Computed values

When Pb substituting for In (site 5 of 7) in In7P6Sb (Cm) (1 in 21) is calculated with HSE06, the substitution energy E_sub is 1.5 eV.
When In at the Ga position (In(Ga)) (next to 8 Ga and 4 La) in LaScGa₆ (P4/mmm) (1/24 substitution) is calculated with HSE06, the substitution energy E_sub is 0.3 eV.
We ran MACE-MPA-0 (machine-learned potential) on Te at the S position (Te(S)) (site 1 of 2) in ordered CdS₀.₆Se₀.₄ (Cm) (1/9 substitution) and found that its substitution energy E_sub is 0.5 eV.
We ran r²SCAN on Cd at the Ru position (Cd(Ru)) in Ru₂Al₃ (I4/mmm) (1/10 substitution) and found that its substitution energy E_sub is 2.5 eV.
We ran AM05 on F substituting for O in infinite-layer SrCuO2 (P4/mmm) (1 in 16) (remark: doubtful: it includes the strain energy of another functional's geometry) and found that its substitution energy E_sub is -1.8 eV.
When Sn at the Mg position (Sn(Mg)) in MgZrCo₄ (F-43m) (1/4 substitution) is calculated with r2SCAN+rVV10 (remark: doubtful: it includes the strain energy of another functional's geometry), the substitution energy E_sub is -0.3 eV.
When Hf at the Zr position (Hf(Zr)) in ordered ZrSn₀.₅Si₀.₅Te (P-4m2) (1/8 substitution) is calculated with r²SCAN, the substitution energy E_sub is 0.5 eV.
We ran MACE-MPA-0 (machine-learned potential) on Re substituting for Ta in TaCr2 (Fd-3m) (1 in 8) and found that its substitution energy E_sub is 0.3 eV.
When Ni substituting for Pt in VPt3 (Pm-3m) (1 in 24) is calculated with PBEsol, the substitution energy E_sub is 0.3 eV.
We ran LDA on Cl at the Se position (Cl(Se)) in 2H-niobium diselenide (1/16 substitution) (remark: doubtful: it includes the strain energy of another functional's geometry) and found that its substitution energy E_sub is -1.2 eV.
When As at the Ti position (As(Ti)) in Ti₂Ag (I4/mmm) (1/18 substitution) is calculated with LDA (remark: doubtful: it includes the strain energy of another functional's geometry), the substitution energy E_sub is -1.1 eV.
We ran HSE06 on Au substituting for Cu (11-fold site) in BaCu8P4 (P-1) (1 in 16) and found that its substitution energy E_sub is 0.6 eV.
When Be substituting for Se (site 2 of 2) in epsilon-InSe (P-6m2) (1 in 16) is calculated with r2SCAN+D3(BJ) (remark: doubtful), the substitution energy E_sub is 4.3 eV.
When Li at the Na position (Li(Na)) in Na₂ZnSn₂S₆ (Fdd2) (1/8 substitution) is calculated with r²SCAN, the substitution energy E_sub is 0.2 eV.
We ran PBEsol on S at the O position (S(O)) in Ba₂ZrSnO₆ (I4/mmm) (1/18 substitution) and found that its substitution energy E_sub is 3.7 eV.
We ran r²SCAN on Pd at the Nb position (Pd(Nb)) in niobium monosulfide (P3m1) (1/18 substitution) and found that its substitution energy E_sub is 0.9 eV.
When In substituting for Al (site 2 of 2) in Ga4Al4PAs7 (R3) (1 in 8) is calculated with r²SCAN, the substitution energy E_sub is 0.5 eV.
When Al at the Co position (Al(Co)) in ScCo₂ZnGe₂ (P-3m1) (1/12 substitution) is calculated with HSE06, the substitution energy E_sub is 0.4 eV.
We ran PBEsol on Si at the B position (Si(B)) in LiSrBO₃ (P2₁/c) (1/4 substitution) and found that its substitution energy E_sub is 1.9 eV.
We ran r²SCAN on Ga at the Sn position (Ga(Sn)) in Au₃SnSb₂ (I4/mmm) (1/5 substitution) and found that its substitution energy E_sub is 0.2 eV.
We ran vdW-DF3-opt1 on Te at the Se position (Te(Se)) (site 1 of 3) in La₈As₃Se₅ (R-3m) (1/10 substitution) (remark: doubtful: it includes the strain energy of another functional's geometry) and found that its substitution energy E_sub is 1.0 eV.
When Mo substituting for Sc in rock-salt ScN (Fm-3m) (1 in 16) is calculated with optB88-vdW (remark: doubtful: it includes the strain energy of another functional's geometry), the substitution energy E_sub is 3.1 eV.
When Ca substituting for Mg (site 3 of 3) in Mg5Pd4Sn (P4/mmm) (1 in 20) is calculated with r²SCAN, the substitution energy E_sub is -0.2 eV.
When Bi substituting for Pd in PdSe2 (Pa-3) (1 in 8) is calculated with SCAN+rVV10 (remark: doubtful: it includes the strain energy of another functional's geometry), the substitution energy E_sub is 1.2 eV.
We ran r2SCAN+rVV10 on Mg at the In position (Mg(In)) (site 3 of 5) in Ca₃In₁₂Sn (P4/mmm) (1/24 substitution) and found that its substitution energy E_sub is 0.2 eV.
We ran PBEsol on Se substituting for Cl (next to 2 Mn) in Fr2MnCl4 (I4/mmm) (1 in 16) (remark: doubtful) and found that its substitution energy E_sub is 2.4 eV.
We ran PET-OMat-S (machine-learned potential) on Hf at the La position (Hf(La)) in orthorhombic lanthanum lutetium oxide (1/8 substitution) and found that its substitution energy E_sub is 1.2 eV.
When As at the O position (As(O)) (next to 1 Fe) in Sr₄FeSbO₈ (Cmmm) (1/16 substitution) is calculated with r2SCAN+rVV10 (remark: not the ground state; doubtful: it includes the strain energy of another functional's geometry), the substitution energy E_sub is 5.7 eV.
When Ni at the Cu position (Ni(Cu)) in CaCuAs (P31m) (1/9 substitution) is calculated with PET-OMat-S (machine-learned potential), the substitution energy E_sub is 0.1 eV.
We ran PBEsol on Cu substituting for Rh in RhCoNiAl3 (P4mm) (1 in 4) and found that its substitution energy E_sub is 1.7 eV.
We ran MACE-MPA-0 (machine-learned potential) on Sn substituting for Y in YInSe2 (R-3m) (1 in 7) and found that its substitution energy E_sub is 3.8 eV.
We ran HSE06 on Sb at the Ge position (Sb(Ge)) (3-fold site) in ordered HfGe₁.₅Si₀.₅N₄ (Cm) (1/6 substitution) (remark: doubtful: it includes the strain energy of another functional's geometry) and found that its substitution energy E_sub is 2.4 eV.